Computed values

Formula & Symmetry & Method & Result \\
\hline
CeUH2Br4 & P-6m2 & r2SCAN+rVV10 & avg. Bader vol. (Ce) 19.1 Å3; avg. Bader vol. (U) 20.6 Å3; avg. Bader vol. (H) 7.8 Å3; avg. Bader vol. (Br) 34.7 Å3 \\
NbW3Fe8 & P3m1 & r2SCAN & principal EFG component Vzz at the Nb site 0.09 ×10²¹ V/m²; asymmetry parameter η of the Nb EFG tensor 0.00; Nb NQCC (absolute value) 0.709 MHz; frequency of the uppermost Nb NQR line 0.118 MHz \\
BiMoO4F & P2_1/c & r2SCAN & Bi 6s orbital occupancy per atom 1.8; mean energy of the filled bismuth 6s states measured from the valence band edge -7.60 eV; Bi 6p orbital occupancy per atom 1.0; mean energy of the filled bismuth 6p states measured from the valence band edge -4.22 eV; Mo 4d orbital occupancy per atom 3.4; mean energy of the filled molybdenum 4d states measured from the valence band edge -4.04 eV \\
KRuP & P4/nmm & HSE06 & calculated energy band gap 0.0 eV \\
In2GaF5 & C2/c & r2SCAN+rVV10 & shear modulus G 7.5 GPa; Young's modulus 20.1 GPa; ν 0.34; theoretical density 4.93 g/cm3; B 19.9 GPa; elastic anisotropy index Aᵁ 5.8 \\
Cu2GaSe3 & Imm2 & r2SCAN & volume per atom 21 Å³ per atom \\
ScPt2ZnGa2 & P-3m1 & r2SCAN & small-sphere absorption in water over the 400–700 nm range 20 μm²/μm³; small-sphere absorption in water over the 700–1350 nm range 5.1 μm²/μm³ \\
Ca3Ni3(AsO4)4 & P2_1/c & HSE06 & calculated energy band gap 3.8 eV \\
Y8C3OS4 & R-3m & r2SCAN & S 3p orbital occupancy per atom 4.7; EF-referenced center of mass of the occupied S 3p partial DOS -4.83 eV \\
Ca2AtBr3 & R-3m & r2SCAN+rVV10 & principal EFG component Vzz at the At site 10.9 ×10²¹ V/m²; asymmetry parameter η of the At EFG tensor 0.00; principal EFG component Vzz at the Br site -3.07 ×10²¹ V/m²; asymmetry parameter η of the Br EFG tensor 0.68; Br NQCC (absolute value) 22.9 MHz; frequency of the uppermost Br NQR line 12.3 MHz \\
Mn2NiZn & P4mm & r2SCAN & plasma frequency ωp 3.65 eV; Fermi velocity vF (rms) 3.66 ×10⁵ m/s; electrical resistivity times electron MFP 14.6 ×10⁻¹⁶ Ω m²; plasma frequency along the direction where it is lowest 0.84 eV; largest principal plasma frequency 4.43 eV; product of resistivity and electron mean free path along the most favourable axis 9.97 ×10⁻¹⁶ Ω m² \\
BaGeIrO6 & P312 & r2SCAN shifted to the HSE06 gap & refractive index perpendicular to the c axis at 589 nm 2.67; index of refraction for c-polarized light (589 nm) 2.26 \\